First-principles data

## Ti-W compound Ti5W [P-1]
SevenNet-l3i5 (machine-learned potential) results
formation energy per atom: -0.04 eV per atom

## In2CdSiO6 [R-3]
DFT-LDA results
remark: doubtful: it includes the strain energy of another functional's geometry
formation energy per atom: -2.02 eV per atom

## Zn2HfSnO6 [R3]
RPA@r2SCAN results
formation energy per atom: -2.31 eV per atom

## ordered Hf0.25Ti0.75Sn2 [P422]
r2SCAN meta-GGA results
formation energy per atom: -0.17 eV per atom

## AlScPAs [Cc]
PET-OMat-S (machine-learned potential) results
formation energy per atom: -0.68 eV per atom

## ordered GaP0.25As0.75 [P-4m2]
r2SCAN+D4 results
remark: doubtful: it includes the strain energy of another functional's geometry
formation energy per atom: -0.46 eV per atom

## In5B2AsSb6 [R3m]
r2SCAN meta-GGA results
formation energy per atom: 0.11 eV per atom

## NbGaF6 (niobium gallium fluoride) [P312]
SevenNet-0 (machine-learned potential) results
remark: doubtful: it relaxed to a cell whose proportions differ from the given one's by over 8%
formation energy per atom: -2.66 eV per atom

## KGaBr3 (potassium gallium bromide) [C2/m]
r2SCAN meta-GGA results
formation energy per atom: -1.49 eV per atom

## BaCa2PBi [P4mm]
r2SCAN meta-GGA results
formation energy per atom: -1.18 eV per atom

## K2SeI4 [I4/mmm]
r2SCAN+SOC results
formation energy per atom: -1.08 eV per atom

## Ca2Rh3Sb (calcium rhodium antimonide) [R-3m]
DFT (PBEsol) results
formation energy per atom: -0.62 eV per atom